Within PBEsol on HSE06 geometries, interstitial H (charge +1; 1.9 Å into the Si from the interface; nearest its centre are H at 0.0 Å, Si at 1.6 Å and Si at 1.7 Å) in a stack of SiO2 film on the Si(001) substrate in model 2 (remark: atoms' shifts narrowly missed their lab check; one small model of the interface) is found to have a defect-induced initial-state ΔE_B(Si 2p) for one atom at a distance of 3.8 Å from the defect center of 0.37 eV, a defect-induced initial-state ΔE_B(Si 2p) for one atom at a distance of 3.9 Å from the defect center of 0.46 eV and a defect-induced initial-state ΔE_B(Si 2p) for one atom at a distance of 4.2 Å from the defect center of 0.42 eV.